Simulation summary

intermetallic Zr3PdCu2Al3 in P31m, no. 157, neutral Zr-on-Cu antisite, 27-atom cell, from the pure elements | DFT (r2SCAN) | formation energy 2.74 eV